{"compound": "Ga₄C", "space_group": "R3̄m", "method": "r2SCAN", "near-Fermi-level density of states (DOS, window half-width ≈ 0.2 eV) [states/eV per atom]": 0.255, "relative energy vs. the P4̄3m polymorph [meV/atom]": -91.06}
{"compound": "CoVF₅", "space_group": "C2/c", "method": "PBE+U", "formation energy [eV per atom]": -2.8}
{"compound": "In₄Ga₂Sb₃As₃", "space_group": "Cm", "method": "PBE", "V/N [Å³ per atom]": 31}
{"compound": "SnSSe", "space_group": "C2/m", "system": "uniaxial strain ε = +1% along [010]", "method": "PBE+D3(BJ)", "electron effective mass [m₀]": 0.34}
{"compound": "Sc₂Sb₂Se₃Te₃", "space_group": "R3m", "method": "r2SCAN", "remark": "doubtful: it includes the strain energy of another functional's geometry", "formation energy [eV per atom]": -0.9}
{"compound": "WVC₂", "space_group": "P3m1", "system": "in the unit cell of WSiC₂", "method": "PBE", "near-Fermi-level density of states (DOS, window half-width ≈ 0.4 eV) [states/eV per atom]": 0.497}
{"compound": "Cs₂FI", "space_group": "R3̄m", "system": "at 4.5 gigapascals", "method": "PBE", "relative volume change [%]": -19.36}
{"compound": "TaNbO₅", "space_group": "Pm", "system": "(001) plane strained biaxially by +1.2%", "method": "HSE06", "theoretical direct band gap [eV]": 3.333}
{"compound": "Cs₄PdNiSb₄", "space_group": "C2/m", "method": "PET-OMat-S (machine-learned potential)", "remark": "without LO-TO splitting", "highest phonon wavenumber at q = 0 (without LO–TO splitting) [cm⁻¹]": 264}
{"compound": "ZnHfO₃", "space_group": "R3c", "method": "PBE0@PBE", "theoretical band gap [eV]": 6.2}
{"compound": "Ti₂NbHfSi₄", "space_group": "Pmmm", "method": "PET-OMat-S (machine-learned potential)", "lowest Γ-point phonon frequency excluding acoustic modes (imaginary reported as negative) [cm⁻¹]": -73.89}
{"compound": "PtTiMo₂Te₈", "space_group": "Pmm2", "method": "r2SCAN", "remark": "doubtful: it includes the strain energy of another functional's geometry", "formation energy [eV per atom]": -0.3}
{"compound": "wurtzite BP", "system": "(0001) plane strained biaxially by +0.5%", "method": "SCAN", "directional harmonic mean hole mass ⟨1/m_h*⟩⁻¹ [m₀]": 0.355, "ΔE vs. the undeformed cell [meV/atom]": 0.854, "mean biaxial stress (tension positive) [GPa]": 2.438}
{"compound": "CsRbCl2", "space_group": "P4/mmm", "system": "+2% biaxial strain in the (001) plane", "method": "PET-MAD-S 1.6 (machine-learned potential)", "V/N [Å³ per atom]": 34}
{"compound": "CaMnO₂", "space_group": "C2/m", "system": "(001) plane strained biaxially by -1.6%", "method": "PBE", "V/N [Å³ per atom]": 12}
{"compound": "Ge₂BiSbTe₅", "space_group": "Cm", "system": "(001) plane strained biaxially by +0.8%", "method": "PBEsol", "first-shell Te bond distance (max.) [Å]": 3.251, "strain perpendicular to the (001) plane [%]": -0.381}
{"compound": "NiAgCuAl", "space_group": "F-43m", "method": "PBEsol", "unit-cell parameter a [Å]": 5.937, "density [g/cc]": 8.162, "average nearest-neighbour interatomic distance [Å]": 2.571}
{"compound": "BiAs₃Se₃Te₃", "system": "two-dimensional structure, in the unit cell of BiSb₃Se₃Te₃", "method": "PBEsol", "electron affinity χ [eV]": 5.1}
{"compound": "wurtzite InP", "system": "+4.5% strain along [0001], no Poisson relaxation", "method": "PBEsol", "lowest Γ-point phonon frequency excluding acoustic modes (imaginary reported as negative) [cm⁻¹]": 55.76}
{"compound": "SrAuSi₃", "space_group": "I4mm", "system": "(001) plane strained biaxially by +2.25%", "method": "PBE+D4", "V/N [Å³ per atom]": 19}
{"compound": "RbCuO", "space_group": "I4/mmm", "system": "initialized in the I4/mmm phase", "method": "revPBE+D3(BJ)", "formation energy [eV per atom]": -0.9}
{"compound": "La₃FeAl₂O₉", "space_group": "P4/mmm", "system": "+2% strain along [001], no Poisson relaxation", "method": "PBEsol", "near-Fermi-level density of states (DOS, window half-width ≈ 0.4 eV) [states/eV per atom]": 0.181, "degree of spin polarisation around E_F [%]": -52.17, "maximum spin magnetic moment on a single atom [Bohr magnetons]": 2.228, "ΔE vs. the undeformed cell [meV/atom]": 4.359, "uniaxial tensile stress (negative in compression) [GPa]": 6.621}
{"compound": "TiTaCo₂", "space_group": "P4/mmm", "method": "PET-OMat-S (machine-learned potential)", "C44 [GPa]": 70.63, "Poisson's ratio ν_H in the Hill approximation": 0.354, "longitudinal wave velocity of the polycrystalline aggregate [km s⁻¹]": 5.055, "aggregate shear-wave velocity V_S [km s⁻¹]": 2.401, "Debye temperature from elastic constants [K]": 337.4}
{"compound": "Ta₃Nb₃Zn₄", "space_group": "Amm2", "method": "MACE-MPA-0 (machine-learned potential)", "remark": "without LO-TO splitting", "highest phonon wavenumber at q = 0 (without LO–TO splitting) [cm⁻¹]": 271}